First-principles data

AlTa₂O₆ in P4₂/mnm, (110) facet / r2SCAN / surface energy 0.91 J/m2
InPb₂Bi in P-6m2, (21-30) facet / r2SCAN+rVV10 / surface energy 0.47 J/m2
V₅SbO₁₅ in P4/n, (001) facet / r2SCAN+rVV10 / surface energy 0.30 J/m2
Zn₂GeSiAs₄ in I-42m, (103) facet / r2SCAN+rVV10 / surface energy 1.00 J/m2
AlAsO4 in I-4, (112) surface / r2SCAN / surface energy 1.22 J/m2
HfMnCo₄Al₂ in P4/mmm, (113) facet / r2SCAN / surface energy 2.52 J/m2
Cu₇Be₆ in I4/mmm, (112) facet / r2SCAN / surface energy 2.00 J/m2
Hf2TiPt3Zn3 in Cmcm, (190) surface / r2SCAN / surface energy 1.71 J/m2
Ti₇NbN₈ in P6₃/mmc, (10-10) facet / r2SCAN / surface energy 2.74 J/m2
Nb₃W in Pmma, (112) facet / r2SCAN / surface energy 2.49 J/m2
TlYS4 in I4/mcm, (001) surface / r2SCAN+rVV10 (remark: may be polar) / surface energy 0.75 J/m2
CuScS₂ in P3m1, (01-12) facet / r2SCAN / surface energy 0.55 J/m2
AgCd₂GaSe₂S₂ in Cm, (001) facet / r2SCAN+rVV10 / surface energy 0.44 J/m2
half-Heusler YNiBi in F-43m, (310) surface, no spin / r2SCAN / surface energy 1.28 J/m2
SbTe2 in P-3m1, (20-21) surface / r2SCAN+rVV10 (remark: perhaps lowered by a distortion) / surface energy 0.26 J/m2
Sc₂GaGeO₂ in P4/mmm, (102) facet / PBEsol / surface energy 1.01 J/m2
GaSn9 in I-4, (231) surface / r2SCAN / surface energy 0.69 J/m2
YGaAl in P6₃/mmc, (10-13) facet / PBEsol / surface energy 1.34 J/m2
Cs₇Cu₇O₁₂(O₂)₂ in Cmcm, (112) facet / r2SCAN+U / surface energy 0.17 J/m2
In₈GeO₈ in Fm-3m, (111) facet / PBEsol / surface energy 0.48 J/m2
TbScSe2 in R-3m, (01-15) surface / r2SCAN / surface energy 0.69 J/m2
RbSc5Te8 in C2/m, (20-1) surface / r2SCAN / surface energy 0.22 J/m2
RaTiS₃ in P6₃/mmc, (30-31) facet / r2SCAN+rVV10 / surface energy 0.56 J/m2
Mg₄CuAg₃Sb₄ in I-4c2, (001) facet / r2SCAN+rVV10 / surface energy 0.61 J/m2
Er₂HfS₅ in C2/m, (100) facet / r2SCAN+rVV10 / surface energy 0.38 J/m2
Zn₂HfTiN₄ in Pc, (101) facet / r2SCAN (remark: may be polar) / surface energy 1.88 J/m2
TiOSe in I4/m, (310) facet / r2SCAN+rVV10 / surface energy 0.51 J/m2
Ga₃GeSbAs₂ in Imm2, (100) facet / r2SCAN+rVV10 / surface energy 0.85 J/m2
RbNi₂GaO₆ in C2/m, (001) facet, nonmagnetic calculation / r2SCAN+U (remark: may be polar) / surface energy 1.04 J/m2
Na2SO3 in P-3, (01-11) surface / r2SCAN+rVV10 / surface energy 0.58 J/m2
LaAgSe₂ in P2₁/c, (110) facet / r2SCAN / surface energy 0.54 J/m2
BiGeTe₃ in Cmc2₁, (110) facet / r2SCAN+rVV10 / surface energy 0.43 J/m2